Simulation summary

cristobalite-like germanium diselenide in I-42d, molybdenum atom occupying a germanium lattice site
functional: G0W0@r2SCAN + r2SCAN+rVV10 relaxation energies
remark: less sure for a partly filled d or f shell; a charge may not be stable; not converged with the cell's size; not checked against measurements
(2+/+) charge transition level above the VBM: 0.12 eV

gas-phase abstraction Ni(tmeda)Cl2 + OH → Ni(CH3N(CH3)CH2CHN(CH3)CH3)Cl2 + H2O, tmeda: tetramethylethylenediamine
functional: ωB97X-D3(BJ)
bond length r(C–H) (reactant 1, reacting bond): 1.11 Å
BO_Mayer(C–H) of the reacting bond in reactant 1: 0.93
Hirshfeld stockholder charge of the first reactant's nickel atom: 0.28 e
C Hirshfeld charge (reaction site, first reactant): -0.02 e